Simulation summary

[PBE] monoclinic ordered Hf₀.₅Ti₀.₅O₂ in P2₁/m, no. 11, with the lattice vectors of HfZrO₄: conduction-band effective mass = 1.19 mₑ
[PBE] rhombohedral ordered SrS₀.₂₅Se₀.₇₅ in R-3m, no. 166, [11-20] axis strained uniaxially by +0.5%: lattice constant c = 43.19 Å, density ρ = 4.222 g/cc, average nearest-neighbor distance = 3.110 Å, shortest Sr–neighbor distance in the first coordination shell = 3.066 Å, distance from Sr to its farthest first-shell neighbor = 3.143 Å, average lateral strain = -0.128 %
[LDA] MnCuCd2 in P4/mmm, +1.2% biaxial strain in the (001) plane: DOS near E_F (about ±0.2 eV) = 0.580 states/eV per atom, DOS spin polarization near E_F = -50.92 %, maximum atom-resolved spin moment = 4.015 μB
[PBEsol+D3] orthorhombic Li₂AgSb in Cmcm, no. 63 (remark: without LO-TO splitting): maximum zone-center phonon frequency (no LO-TO splitting) = 440 cm^-1
[PBEsol] trechmannite (AgAsS₂), ε_biax = +2% in the (0001) plane: (0001) out-of-plane strain = -3.381 %
[AM05] tetragonal LaLuNb₂O₈ in I-4, no. 82: formation energy from the elements = -3.25 eV per atom
[PET-OMat-S (machine-learned potential)] SnSi3Ge4 in Pmm2, +2% biaxial strain in the (001) plane, other dimensions held (remark: without LO-TO splitting): maximum zone-center phonon frequency (no LO-TO splitting) = 371 cm^-1
[PBE] hexagonal IrBC in P6₃mc, no. 186: formation energy from the elements = 0.32 eV per atom
[PBEsol] Ru2GeSi in P21, -1% biaxial strain in the (001) plane: distance from Ge to its farthest first-shell neighbor = 3.001 Å, (001) out-of-plane strain = 1.195 %
[PBEsol] Mg2LaTe3F in P-6m2, +2.4% biaxial strain in the (0001) plane: cell parameter a = 4.324 Å, lattice constant c = 11.04 Å, density ρ = 5.473 g/cc, average nearest-neighbor distance = 2.836 Å, shortest Mg–neighbor distance in the first coordination shell = 2.963 Å, distance from Mg to its farthest first-shell neighbor = 3.009 Å
[BLYP] NiAs-type MgTe: conduction-band effective mass = 0.27 mₑ
[rev-vdW-DF2] orthorhombic Al₃B₅N₈ in Pmm2, no. 25, at 1 GPa (remark: doubtful): hole conductivity effective mass (directional harmonic mean) = 1.106 mₑ